First-principles data

Q: What does binary-encounter-Bethe (BEB) theory on Hartree-Fock orbitals with an ωB97M-V threshold give for gaseous Ni(CO)3(NH3) (name: amminetricarbonylnickel) (remark: not checked against measurements; its ionization threshold is unsure; Hartree-Fock's electronic state may differ from DFT's)?
A: The electron collisional ionisation rate coefficient in a Maxwellian plasma with kT_e = 2 eV is 4.8e-16 m³/s, the electron collisional ionisation rate coefficient in a Maxwellian plasma with kT_e = 3 eV is 2.7e-15 m³/s, the electron collisional ionisation rate coefficient in a Maxwellian plasma with kT_e = 5 eV is 1.5e-14 m³/s and the electron collisional ionisation rate coefficient in a Maxwellian plasma with kT_e = 10 eV is 7.7e-14 m³/s.

Q: What does r2SCAN meta-GGA give for P on O's site in α-Al2O3 [R-3c] (net spin 1 μB at charge +4 and 0 μB at charge +3) (remark: it has rearranged away from the named sites; an unsure charge correction; such values missed their lab check)?
A: The photoluminescence linewidth at 0 K for recombination of a conduction-band electron with the defect in charge state +4 is 0.70 eV.

Q: What does ωB97M-V//r2SCAN+rVV10 give for OH adsorbed on diamond(100)-(2×1), with one H on each dimer atom (coverage 0.99 per nm², reacted: OH2 (with H from the surface, unbound)) (remark: not checked against measurements)?
A: The reactive adsorption energy E_ads vs. gas-phase adsorbate (more negative = stronger binding) is -0.86 eV.

Task: estimate the r2SCAN+rVV10 on rescaled rev-vdW-DF2 geometries result for I substituting for one Si atom at a depth of 1.5 Å in Si-terminated IrSi(011) (axes b < a < c) (remark: the same calculation in rev-vdW-DF2 missed its lab check on pure metals; a whole plane shifted sideways, so it may depend on the slab's size; metastable, as the impurity lies over 1 eV lower away from the site).
Answer: I_Si defect formation energy with chemical potentials fixed by gas-phase HI minus ½ H2 for I and the elemental solid for Si 3.77 eV

Q: What does r2SCAN meta-GGA give for a Ga atom (bonded to 5 O; 3.55 Å from the defect) at an O vacancy holding one H (charge +1; as H on metal; the missing O was bonded to 3 Ga and 1 Zn; nearest metals Ga at 1.8 Å, Ga at 2.2 Å, Ga at 2.3 Å, Zn at 2.3 Å and Ga at 2.9 Å) in amorphous In-Ga-Zn oxide (In:Ga:Zn = 1:3:2) (remark: not checked against measurements; a learned potential made the glass; without the cell's charged background, about 0.2 eV higher per unit of positive charge; with the core hole its sign may differ)?
A: The initial-state chemical shift of the Ga 1s binding energy from its mean in the defect-free film is 0.22 eV and the Ga 1s binding energy shift without final-state effects, relative to the same atom in the absence of the defect is 0.18 eV.

Q: What does ωB97M-V/SMD//B3LYP-D4 with no outer waters and a literature proton hydration energy give for the aqueous equilibrium [HfCl(OH)(H2O)6]²⁺ + Cl⁻ + H⁺ ⇌ [HfCl2(H2O)5]²⁺ + 2 H2O (remark: not checked against measurements, and ωB97M-V/SMD's mean absolute error on binding constants is 8.1 log units)?
A: The logarithmic equilibrium constant log K at 25 °C is -0.1 and the ΔrG° at 25 °C is 0.8 kJ mol⁻¹.

Task: estimate the r2SCAN ΔSCF on r2SCAN+rVV10 geometries result for a surface Ni atom (bonded to 4 Si, and to C and Al of the adsorbate; 0.4 Å above the adsorbate-free surface's top heavy atom) beside intact adsorbed AlEt3 on clean NiSi(010) (Pnma setting, b the shortest axis) (coverage 0.89 per nm²) (remark: its lab check passed, but had no case like this; the thin slab distorts; the surface is metastable, as it has a lower form; at best metastable, as a reacted form is lower).
Answer: binding energy offset of the nickel 2p3/2 photoemission peak from the substrate's own peak -0.52 eV, Ni 2p3/2 initial-state shift vs. the substrate line -0.50 eV and ΔBE_final(Ni 2p3/2) vs. substrate peak -0.02 eV

Task: estimate the PBEsol on r2SCAN geometries result for interstitial Ag in amorphous Ti37Al27C36 (relaxed from the largest voids, mean over sites) (remark: the same calculation in r2SCAN missed its lab check; a learned potential made the glass; the glass settled further at some sites; single hops understate the barrier to diffusion).
Answer: single-hop diffusion barrier, easiest hop 0.85 eV and solution energy at the easiest hop's saddle against bulk Ag 1.42 eV

Task: estimate the r2SCAN+rVV10 result for the reaction O-H* + O-AlCl2* → (O)2AlCl* + HCl (later ligand exchange; following O-H* + AlCl3 → O-AlCl2* + HCl; the grafted Al is bonded to one O and one OH of the surface) on amorphous SiO2 with 4.1 OH per nm² (1.45 nm² cell) (remark: not checked against measurements; one patch of a glass that a learned potential made).
Answer: reaction energy to the separated products at the best site found 1.45 eV

Task: estimate the HSE06 (relaxed in HSE06) + transition-state theory with r2SCAN prefactors result for interstitial H in amorphous In-Zn oxide (In:Zn = 2:1) (mean over samples) (remark: a learned potential made the glass; the activation energy is too high, to judge by measurements).
Answer: log10 D (cm²/s) at 100 °C, q = +1 -18.8, log10 D (cm²/s) at 200 °C, q = +1 -15.1, log10 D (cm²/s) at 300 °C, q = +1 -12.7 and log10 D (cm²/s) at 400 °C, q = +1 -11.0

Task: estimate the optB88-vdW//rev-vdW-DF2 result for CH3CH2CH2CH2 adsorbed on Al-terminated RuAl(100) (remark: the same calculation in rev-vdW-DF2 missed its lab check).
Answer: E_f (vs. CH4(g), H2(g)) 1.76 eV

Task: estimate the r2SCAN+rVV10 result for perovskite SrTiO3 with 3 Ba for Sr in 4 formula units (lowest arrangement found, (111) film at +2% biaxial strain, space group Pm) (remark: not checked against measurements; for one orientation of the dopants).
Answer: normalized projection of the VBM onto O atoms 0.99, titanium character of the conduction-band-edge states 0.87 and oxygen character of the conduction-band-edge states 0.11